Formula & System & Method & Remark & (+5/+4) charge-transition level measured from the valence-band top of bixbyite In2O3 [eV] \\
\hline
O-site C complexed with added H near the boundary between amorphous Al2O3 and the (001) face of bixbyite In2O3 & at a depth of 6.2 Å from interface 1 in bixbyite In2O3 & DFT-HSE06 & one site in one model; one charge is only metastable; the passivant doesn't stay bonded at the defect; includes a wider rearrangement of the stack; an unsure charge correction; its depth differs with its charge; this method missed its lab check & 3.10 \\